DFT results

crystal & symmetry & case & observed & theory & remark & result \\
\hline
SnMoSe4 (tin molybdenum selenide) & Cm & - & - & r2SCAN+rVV10 & - & lattice constant a 12.31 Å; unit-cell edge length b 3.519 Å; lattice parameter c 6.573 Å; density 6.283 g/cm³; avg. NN distance rNN 2.574 Å; cell angle beta (conventional cell) 100.0 deg \\
Ti-Rh compound Ti2Rh & I4/mmm & +1.5% uniaxial strain along [001] & unstrained Ti2Rh (MoSi2 type, I4/mmm): a = 3.078, c = 9.882 Å; unstrained Ti2Rh (phase not stated): density 6.76 g/cm³ & r2SCAN meta-GGA & - & lattice constant a 3.036 Å; lattice parameter c 9.957 Å; density 7.187 g/cm³; avg. NN distance rNN 2.681 Å; minimum first-shell distance around Rh 2.681 Å; longest Rh–X distance (X = first-shell neighbor) 2.681 Å \\
Cr-Pd-Au compound CrPd6Au2 & C2/m & - & - & DFT (PBEsol) & not the ground state & lattice constant a 8.714 Å; unit-cell edge length b 3.931 Å; lattice parameter c 8.251 Å; density 13.40 g/cm³; avg. NN distance rNN 2.721 Å; cell angle beta (conventional cell) 108.0 deg \\
Ti-Mn-V-Mo compound TiMnV4Mo2 & Pmmn & -1.6% biaxial strain in the (001) plane & - & r2SCAN meta-GGA & - & lattice constant a 2.969 Å; unit-cell edge length b 4.312 Å; lattice parameter c 17.09 Å; density 7.567 g/cm³; avg. NN distance rNN 2.538 Å; minimum first-shell distance around Ti 2.618 Å \\
magnesium hexafluorostannate & Fm-3m & - & - & r2SCAN meta-GGA & - & lattice constant a 7.869 Å; density 3.503 g/cm³; avg. NN distance rNN 1.965 Å \\
Sr4In3AuN4 (strontium indium gold nitride) & I4mm & - & - & r2SCAN meta-GGA & - & lattice constant a 5.374 Å; lattice parameter c 16.73 Å; density 6.514 g/cm³; avg. NN distance rNN 2.248 Å; minimum first-shell distance around Au 2.103 Å; longest Au–X distance (X = first-shell neighbor) 2.103 Å \\
Pb3ZrTi2O9 & P4/mmm & at 3 GPa & - & r2SCAN meta-GGA & - & lattice constant a 4.013 Å; lattice parameter c 11.92 Å; density 8.240 g/cm³; avg. NN distance rNN 2.126 Å; minimum first-shell distance around Zr 2.006 Å; longest Zr–X distance (X = first-shell neighbor) 2.120 Å \\
Cd8Mg2SeSTe8 & P1 & - & - & r2SCAN meta-GGA & - & lattice constant a 7.866 Å; unit-cell edge length b 9.107 Å; lattice parameter c 10.11 Å; density 5.224 g/cm³; avg. NN distance rNN 2.716 Å; minimum first-shell distance around Se 2.563 Å \\